Simulation summary

[HSE06+D3] monoclinic GeSSe (P2_1/c): calculated energy gap = 3.16 eV
[HISS] monoclinic ordered Ga1.5Al0.5Se0.5Te2.5 (Cm), (010) slab, d_slab = 8.3 Å: calculated energy gap = 2.35 eV